Calculations on the (100) surface of BaAg3Sn (space group I4mm) (5.0 Å film) with DFT (r2SCAN) yield a density of electronic states g(E) within roughly 0.2 eV on either side of the Fermi level of 0.535 states/eV per atom.
With DFT-PBEsol, we obtain for a Cu₃Ni(100) slab (space group I4/mmm) (8.9 Å film) a density of electronic states g(E) within roughly 0.2 eV on either side of the Fermi level of 0.518 states/eV per atom.
Calculations on a Co₅CuNi(112̄0) slab (space group R3m) (4.9 Å film) with DFT-PBEsol yield a density of electronic states g(E) within roughly 0.2 eV on either side of the Fermi level of 1.102 states/eV per atom, a degree of spin polarisation around E_F of -68.88 % and a maximum atom-resolved spin moment of 1.897 μB.
With DFT-PBEsol, we obtain for a H₂PdZr₂(100) slab (space group I4/mmm) (6.3 Å film) a density of electronic states g(E) within roughly 0.2 eV on either side of the Fermi level of 0.741 states/eV per atom.
Calculations on the (001) surface of Mg2YGa4 (space group C2/c) (8.7 Å film) with DFT-PBEsol yield a density of electronic states g(E) within roughly 0.2 eV on either side of the Fermi level of 0.563 states/eV per atom.
Calculations on VMo3 (space group Fm-3m) with OFR2 yield a density of electronic states g(E) within roughly 0.2 eV on either side of the Fermi level of 0.537 states/eV per atom and a ⟨v_F⟩ of 6.316 10⁵ m/s.
With r2SCAN+SOC, we obtain for N₂TeU₂ (space group I4/mmm) a density of electronic states g(E) within roughly 0.2 eV on either side of the Fermi level of 0.763 states/eV per atom, a maximum atom-resolved spin moment of 1.850 μB and a largest absolute orbital contribution to an atom's magnetic moment of 1.164 μB.
Calculations on Hf₂IrNZr (space group Cmcm) with hybrid DFT (HSE06) yield a density of electronic states g(E) within roughly 0.2 eV on either side of the Fermi level of 0.327 states/eV per atom.